Calculations on Si–N bond scission by aqueous HF/HCl in the SiN_x model cluster Si(NH2)(OH)2-NH2 (with 3 extra water molecules treated explicitly, 1 mol L⁻¹ preassembled etchant, via an associative pathway) with PBE0-D3(BJ)/SMD//B3LYP-D4 (remark: this method missed its lab check) yield a G_rel of the 3rd intermediate (adduct, T = 25 °C, zero at isolated reactants) of -108.9 kJ mol⁻¹, a ΔG_TS4 relative to the sum of the isolated reactants (Si-N scission, T = 25 °C) of -67.9 kJ mol⁻¹ and a relative Gibbs energy of the post-reaction complex (25 °C, separated reactants as zero) of -145.8 kJ mol⁻¹.